Calculated properties

Within rev-vdW-DF2, *NH2NH → *NH2N + *H over Ru(0001) (remark: not checked against measurements) is found to have a reaction energy with each species adsorbed separately of -0.19 eV.

Within rev-vdW-DF2, the CH3C(O)CHCHCHCHCH + O → CH2C(O)CHCHCHCHCH + OH reaction with all species adsorbed on Mo(110) (remark: not checked against measurements) is found to have a reaction energy with each species adsorbed separately of 0.53 eV.